First-principles data

Compound, Symmetry, Case, Theory, Remark, Result, experimental value
Br2Cl4CsNbRb, "I-4m2, tetragonal", -, TPSS, doubtful: it includes the strain energy of another functional's geometry, excess enthalpy over a mechanical mixture of I4/mmm Rb2NbCl4Br2 and I4/mmm Cs2NbCl4Br2 1.105 meV atom⁻¹, -
Mg3O8Zn5, "R3m, rhombohedral", "neutral O vacancy defect (v_O) (site 3 of 8), supercell of 48 atoms", r2SCAN0, -, theoretical highest occupied to lowest unoccupied eigenvalue gap 1.663 eV, -
BeSTe2Zn2, "P63mc, hexagonal", "(10-10) surface, t_film = 10.4 Å", HSE06, -, electron affinity 3.30 eV, -
zinc titanium nitride, "I-42d, tetragonal", "neutral Ti vacancy defect (v_Ti), supercell of 40 atoms", PBEsol, -, net spin magnetic moment per cell 4 Bohr magnetons; largest local magnetic moment (spin contribution) 0.522 Bohr magnetons, -
Heusler Co2MnGa, Fm-3m, -, PBEsol, -, DOS near EF (about ±0.4 eV) 0.713 states/eV per atom; spin polarization near the Fermi level 58.41 %; largest local magnetic moment (spin contribution) 2.574 Bohr magnetons, "ordered moment 3 μB (L21, for Mn)"
CaV2O6, C2/c, "(001) surface, 5.6 Å film", r2SCAN+D3(BJ), -, electron affinity 5.55 eV, -
AsMoP, "Cmc21, orthorhombic", "(010) surface, t_film = 11.5 Å", MACE-MPA-0 (machine-learned potential), -, γ_surf 0.80 J/m2, -
Ge3Ti4V, "I4/mcm, tetragonal", -, PBEsol, without LO-TO splitting, top zone-centre optical mode 340 1/cm, -
VP4, C2/c, -, PBEsol, -, average volume per atom 15.4 A^3/atom, -
Ti10CuSb5, C2, -, r2SCAN+SOC, -, DOS near EF (about ±0.4 eV) 0.845 states/eV per atom, -
BaIrIn2, Cmcm, "(001) surface, 4.0 Å film", r2SCAN+SOC, -, workfunction 3.41 eV, -
Ba7Al13, P-3m1, "Ga substituting for Al (6-fold site), 1 in 26", LDA, doubtful: it includes the strain energy of another functional's geometry, substitution energy -0.30 eV, -
Ir3W, "Pm-3m, cubic", "neutral Ir vacancy defect (v_Ir), 32-atom supercell, W-rich conditions", r2SCAN, -, formation enthalpy 1.98 eV, -
lead(IV) oxide, "Pnma, orthorhombic", "Fe dopant on a Pb site (Fe_Pb), 1 out of 8", r2SCAN, -, unit-cell parameter a 8.078 Å; b lattice parameter 3.495 Å; unit cell dimension c 5.616 Å; mean dopant-site bond length (CN = 7) 2.057 Å; change in average atomic volume -1.075 %, -
CdGa2Se2Te2, "C2, monoclinic", "neutral antisite Te on the Se sublattice (Te_Se), supercell of 35 atoms", M06-SX, -, theoretical largest energy gap near the Fermi level 2.164 eV; theoretical highest occupied to lowest unoccupied eigenvalue gap 2.164 eV, -
Br3Cs2CuFr2, "Cmmm, orthorhombic", -, DD-r2SCANH, -, theoretical energy gap 3.68 eV, -
AlCa2Sr, "P4/mmm, tetragonal", "(110) surface, t_film = 10.7 Å", r2SCAN, -, average nearest-neighbor distance 3.380 Å; film thickness measured between the outermost atomic centers 8.979 Å; smallest interatomic separation 3.146 Å, -
HNi2, "P-3m1, trigonal", "neutral Ni vacancy defect (v_Ni), supercell of 27 atoms", OFR2, -, DOS near EF (about ±0.4 eV) 1.242 states/eV per atom; spin polarization near the Fermi level -25.11 %; largest local magnetic moment (spin contribution) 0.284 Bohr magnetons, -
Fe2NiTe2, "Ibam, orthorhombic", -, r2SCAN+rVV10, -, formation enthalpy -0.06 eV/atom, -
As2La2Rh, "P63/mmc, hexagonal", "(11-20) surface, t_film = 4.2 Å", HSE06, -, DOS near EF (about ±0.2 eV) 0.612 states/eV per atom, -
PdAu5, P2/m, -, vdW-DF-cx, -, DOS near EF (about ±0.4 eV) 0.291 states/eV per atom, -
Ag2BaTe2, "Pnma, orthorhombic", "(010) surface, t_film = 6.9 Å", PET-MAD-S 1.6 (machine-learned potential), -, γ_surf 0.50 J/m2, -
Rb4KF5, I4/mmm, "(100) surface, 7.9 Å film", HSE06, -, average nearest-neighbor distance 2.671 Å; film thickness measured between the outermost atomic centers 6.011 Å; smallest interatomic separation 2.589 Å, -
barium titanium selenide, "P3m1, trigonal", "(11-20) surface, t_film = 9.0 Å", MS2, -, ionization energy 4.02 eV, -